- Zn₃Hf₃N (Fd3̄m), Al-on-Zn substitution (12-fold site), substituted fraction x = 1/12: PBEsol mean density of states in a window of roughly ±0.4 eV centred on EF 0.569 states/eV per atom